Simulation summary

Crystal & Space group & Theory & Enthalpy of formation [eV atom⁻¹] \\
\hline
RbAuI₃ & #12 & r2SCAN+rVV10 & -0.75 \\
Ho₃SnSe₂ & #71 & r2SCAN+rVV10 & -1.69 \\
Cu₂MgSiSe₃S & #8 & r²SCAN & -0.69 \\
BaMo3Te3 & P63/m & r²SCAN & -0.73 \\
Sc4Ni2Hg5 & I4/mmm & r²SCAN & -0.32 \\
CoZr15O32 & P1 & PBE0 & -3.39 \\
Ac₆IrO₁₂ & #148 & r²SCAN & -3.06 \\
Sr₄ZrO₆ & #167 & r²SCAN & -3.19 \\